With r²SCAN, we obtain for LaPdZn2Si in Imm2 an electrons per atom (filled shells, Zn 3d) of 9.9, a band centre from the Fermi level (filled shells, Zn 3d) of -7.39 eV, an electrons per atom (filled shells, Si 3p) of 3.4 and a band centre from the Fermi level (filled shells, Si 3p) of -2.79 eV.

Calculations on W4MoCr5 in P4/mmm with r²SCAN yield an electrons per atom (filled shells, W 5d) of 4.9, a band centre from the Fermi level (filled shells, W 5d) of -3.12 eV, an electrons per atom (filled shells, Mo 4d) of 5.2, a band centre from the Fermi level (filled shells, Mo 4d) of -2.98 eV, an electrons per atom (filled shells, Cr 3d) of 5.2 and a band centre from the Fermi level (filled shells, Cr 3d) of -2.31 eV.

With r²SCAN, we obtain for Ca3NbO6 in P21/c an electrons per atom (filled shells, Nb 4d) of 2.5, a band centre from the Fermi level (filled shells, Nb 4d) of -3.19 eV, an electrons per atom (filled shells, O 2p) of 5.1 and a band centre from the Fermi level (filled shells, O 2p) of -1.61 eV.

With r²SCAN, we obtain for La5 Ni2 Si1 in I4/mcm an electrons per atom (filled shells, Si 3p) of 3.0 and a band centre from the Fermi level (filled shells, Si 3p) of -1.84 eV.

With r²SCAN, we obtain for P (phosphorus) in Imma an electrons per atom (filled shells, P 3p) of 3.3 and a band centre from the Fermi level (filled shells, P 3p) of -5.45 eV.

Calculations on Ge2 Mn1 Na1 O6 in C2/c with r2SCAN+U yield an electrons per atom (filled shells, Mn 3d) of 4.9, a band centre from the valence band top (filled shells, Mn 3d) of -3.73 eV, an electrons per atom (filled shells, Ge 4s) of 0.5, a band centre from the valence band top (filled shells, Ge 4s) of -8.45 eV, an electrons per atom (filled shells, Ge 4p) of 1.0 and a band centre from the valence band top (filled shells, Ge 4p) of -5.29 eV.

Calculations on Al2 Pd2 Zn3 in C2/m with r²SCAN yield an electrons per atom (filled shells, Pd 4d) of 9.4, a band centre from the Fermi level (filled shells, Pd 4d) of -4.16 eV, an electrons per atom (filled shells, Zn 3d) of 10, a band centre from the Fermi level (filled shells, Zn 3d) of -8.08 eV, an electrons per atom (filled shells, Al 3p) of 2.6 and a band centre from the Fermi level (filled shells, Al 3p) of -4.36 eV.

With r2SCAN+rVV10, we obtain for C16H16N2O4Se in C2/c an electrons per atom (filled shells, N 2p) of 3.5, a band centre from the valence band top (filled shells, N 2p) of -5.01 eV, an electrons per atom (filled shells, Se 4p) of 3.9 and a band centre from the valence band top (filled shells, Se 4p) of -1.96 eV.

Calculations on NiRhZn2 in P4/mmm with r²SCAN yield an electrons per atom (filled shells, Ni 3d) of 9.1, a band centre from the Fermi level (filled shells, Ni 3d) of -1.31 eV, an electrons per atom (filled shells, Rh 4d) of 8.8, a band centre from the Fermi level (filled shells, Rh 4d) of -2.31 eV, an electrons per atom (filled shells, Zn 3d) of 10 and a band centre from the Fermi level (filled shells, Zn 3d) of -7.02 eV.

Calculations on Ga2 In1 Sn1 in Pmmn with r²SCAN yield an electrons per atom (filled shells, In 5s) of 1.2, a band centre from the Fermi level (filled shells, In 5s) of -4.79 eV, an electrons per atom (filled shells, In 5p) of 1.7, a band centre from the Fermi level (filled shells, In 5p) of -3.77 eV, an electrons per atom (filled shells, Ga 4s) of 1.2 and a band centre from the Fermi level (filled shells, Ga 4s) of -5.71 eV.

With r²SCAN, we obtain for Ti2IrPd in P4/mmm an electrons per atom (filled shells, Ti 3d) of 2.8, a band centre from the Fermi level (filled shells, Ti 3d) of -2.19 eV, an electrons per atom (filled shells, Ir 5d) of 7.9, a band centre from the Fermi level (filled shells, Ir 5d) of -3.59 eV, an electrons per atom (filled shells, Pd 4d) of 9.3 and a band centre from the Fermi level (filled shells, Pd 4d) of -3.74 eV.

Calculations on Ba2 C1 F2 N2 in P-3m1 with r²SCAN yield an electrons per atom (filled shells, F 2p) of 5.8 and a band centre from the valence band top (filled shells, F 2p) of -3.71 eV.